crystal  space group  case  method  mean atomic volume [A^3/atom]
LaAuS3  P2_1/m  -  PBEsol  24.3
TaNbAs4  Cm  under uniaxial strain of -1.5% in the [001] direction  HISS+SOC  17.5
Cd3ZnS3Te  Pm  -  PBEsol  25.4
ZrVS3Te  P3m1  -  rVV10  22.6